Q: What does RPBE on r2SCAN geometries give for Ir<sub>Al</sub> in platinum dialuminide (PtAl<sub>2</sub>) [#225] (chemical-potential range limited by precipitation of the pure elements or by vacancies forming spontaneously, without other compounds as competing phases) (remark: not checked against measurements)?
A: The heat of solution of bulk iridium at the Pt-rich limit is 0.29 eV and the heat of solution of bulk iridium at the Al-rich limit is 1.61 eV.

Task: estimate the DD-PBE0 on r2SCAN geometries result for Mg interstitial in a-SnO<sub>2</sub> (total charge +2, E<sub>F</sub> halfway between the band edges, sample mean over cells with the metal at each cell's lowest-energy site) (remark: not checked against measurements; a learned potential made the glass).
Answer: formation energy with μ_Mg set to the energy of an isolated Mg atom -8.46 eV

Q: What does r²SCAN give for Pt<sub>Al</sub> in Ru<sub>2</sub>Al<sub>3</sub> [#139] (lowest-energy inequivalent site, rich limits bounded by the elemental phases or spontaneous vacancy formation, competing compounds not considered) (remark: not checked against measurements)?
A: The heat of solution of bulk platinum at the Ru-rich limit is 0.30 eV and the heat of solution of bulk platinum at the Al-rich limit is 1.58 eV.

Task: estimate the PBEsol on r2SCAN geometries result for Sn interstitial in a-Ta<sub>40</sub>W<sub>35</sub>Si<sub>25</sub> (largest interstitial voids as initial sites, relaxed, arithmetic mean over sites) (remark: not checked against measurements; a learned potential made the glass; an estimate, as the glass settled further at some sites).
Answer: solution energy relative to bulk Sn 1.75 eV

Task: estimate the r²SCAN result for Ar trapped at a vacancy of Ir in IrO2 [P42/mnm] (Ar next to 6 O, including the vacancy's formation, Ar taken from Ar gas, removed Ir referred to the pure element) (remark: not checked against measurements).
Answer: E<sub>sol</sub> (no ZPE) 8.58 eV and dissolution energy including zero-point vibrational energy 8.63 eV

Task: estimate the r²SCAN result for an extra Pt atom in amorphous Si3N4 (charge +1, Fermi level at mid-gap, mean over cells' lowest sites) (remark: not checked against measurements; a learned potential made the glass; the guest binds to a flaw of the glass in some cells).
Answer: solution energy relative to bulk Pt 2.56 eV and formation energy with μ_Pt set to the energy of an isolated Pt atom -3.11 eV

Q: What does PBEsol on r2SCAN geometries give for an interstitial Ti atom in organosilicate glass (SiCOH) with CH3:Si = 1:1 (total charge +1, E<sub>F</sub> halfway between the band edges, sample mean over cells with the metal at each cell's lowest-energy site) (remark: not checked against measurements; the glass is a bond-switching model)?
A: The solution energy relative to bulk Ti is 2.16 eV and the formation energy with μ_Ti set to the energy of an isolated Ti atom is -3.67 eV.

Q: What does PBEsol on r2SCAN geometries give for Ta<sub>Si</sub> in palladium silicide (Pd<sub>2</sub>Si) [#189] (lowest-energy inequivalent site, rich limits bounded by the elemental phases or spontaneous vacancy formation, competing compounds not considered) (remark: not checked against measurements)?
A: The heat of solution of bulk tantalum at the Pd-rich limit is -0.28 eV and the heat of solution of bulk tantalum at the Si-rich limit is 2.01 eV.